- NiF3 (space group C2/c): r2SCAN+U density ρ 4.50 g/cm³, ΔE vs. competing phases 18 meV per atom, DOS(EF) 0.03 per eV per atom
- Re8RuAl2Si3 (space group P4mm, no. 99): r2SCAN average volume per atom 14 Å3/atom